At the r2SCAN level, YNi2Ga2 (space group #139) shows an average Bader charge of Y of 1.75 e, an average Bader charge of Ni of -0.81 e and an average Bader charge of Ga of -0.06 e.

At the r2SCAN level, Th3Tl5 (space group #63) shows a real part of the dielectric constant at a wavelength of 633 nm of -2.3 and an ε2 at 633 nm of 26.

At the r2SCAN+rVV10 level, La2SiTe (space group R-3m) shows a position of the reflectivity dip of 630 nm and a reflectance R(λ_dip) of 29 %.

At the r2SCAN level, Sc3Hf2 (space group #15) shows a zz component of the Hf electric-field-gradient tensor in its principal axis system of 12.2 ×10²¹ V/m², a ηQ(Hf) of 0.43, a modulus of the hafnium nuclear quadrupole coupling e²Qq/h of 994 MHz and a Hf NQR frequency ν_NQR (highest line) of 209 MHz.

At the r2SCAN level, Ti6ZnC4 (space group Cmcm) shows a reflectance at 450 nm of 47 %, a reflectance at 550 nm of 45 %, a reflectance at 633 nm of 45 % and a reflectance at 650 nm of 46 %.

At the r2SCAN+U level, K2BaPu3O12 (space group P-1) shows a total spin magnetic moment with spin-orbit coupling of 1.87 μB per formula unit.

At the r2SCAN level, CaIn (space group #65) shows a reflectance at 450 nm of 57 %, a reflectance at 550 nm of 56 %, a reflectance at 633 nm of 62 % and a reflectance at 650 nm of 63 %.

According to r2SCAN, Ca3Ni2P3 (space group #63) has an average Bader charge of Ca of 1.39 e, an average Bader charge of Ni of -0.34 e and an average Bader charge of P of -1.16 e.

At the r2SCAN+rVV10 level, Rb4OF2 (space group Pbam) shows an effective electron mass in the a direction of 0.45 m_e, an electron effective mass along c of 0.45 m_e and an effective electron mass in the b direction of 0.48 m_e.

At the r2SCAN level, LiZnF3 (space group #161) shows an average Bader charge of Li of 0.92 e, an average Bader charge of Zn of 1.51 e and an average Bader charge of F of -0.81 e.

At the r2SCAN+U level, Ag2Ni(BO3)2 (space group C2/m) shows a mean Ni spin magnetic moment including the spin polarization it induces of 4 μB.

At the r2SCAN+rVV10 level, Cs3InS3 (space group C2/m) shows a cell volume per atom of 36.7 Å³ per atom.

According to r2SCAN, ZrNbP (space group Pnma) has a real part of the dielectric constant at a wavelength of 633 nm of 3.6 and an ε2 at 633 nm of 24.

At the r2SCAN level, WMoRuRh (space group #47) shows a ρλ figure of merit along the worst transport axis of 6.60 ×10⁻¹⁶ Ω m².

At the r2SCAN level, CaLaNi8C2 (space group #191) shows an interband ε2 at 0.5 eV of 50, an interband ε2 at 0.75 eV of 47, an interband ε2 at 1 eV of 37, an interband ε2 at 1.25 eV of 29, an interband ε2 at 1.5 eV of 28 and an interband ε2 at 2 eV of 23.

According to r2SCAN+rVV10, ZnAu2SiTe4 (space group #121) has a density of 7.16 g/cc.